r2SCAN+rVV10 gives C₃₂H₃₀Cl₂N₆Pd (No. 5) an electron DOS effective mass of 6.8 m_e, an effective density of states in the conduction band at 300 K of 4.5e+20 cm⁻³, an energy of the next conduction band above the lowest one of 0.00 eV, a valence-band density-of-states effective mass of 22 m_e, a valence band effective density of states Nv at 300 K of 2.6e+21 cm⁻³ and an energy separation between the two highest valence bands of 0.10 eV. r2SCAN+rVV10 predicts that Sb₄Te₂Se (No. 166) has a dNN(Sb–Sb) of 2.90 Å, a NN Sb–Te separation of 2.98 Å and a NN Sb–Se separation of 3.01 Å. DFT (r2SCAN) gives Mg2Ag3Al (Cmcm) a wavelength at the reflectance minimum of 700 nm and a dip reflectivity R_dip of 56 %. DFT (r2SCAN) gives TbMnGe (No. 62) a K0 of 82 GPa.